| formula | space group | method | result |
|---|---|---|---|
| SrGa | Pnma | r2SCAN | average atomic basin volume of strontium from Bader analysis 23.6 Å3; average atomic basin volume of gallium from Bader analysis 39.1 Å3 |
| Cs3CuMn2Cl9 | C2/m | r2SCAN+U+rVV10 | Cl 3p electron count per atom (filled states) 5.7; VBM-referenced center of mass of the occupied Cl 3p partial DOS -2.12 eV |